Calculated properties

* one Re atom on free-standing pristine monolayer 1T-TiS2: r²SCAN+rVV10 (remark: not checked against measurements) out-of-plane migration barrier through the layer, starting at the deepest site 1.83 eV
* one He atom on free-standing pristine monolayer 1T-PtSe2: rev-vdW-DF2 on r²SCAN+rVV10 geometries (remark: r2SCAN+rVV10 missed its lab check on the few such cases measured; bonds of the sheet break open; partly strain, at r2SCAN+rVV10's lattice constant) ΔE$_{TS}$ for permeation (vs. free gas) 4.03 eV, activation barrier E$_{a}$ for the physisorbed species to penetrate the sheet 4.05 eV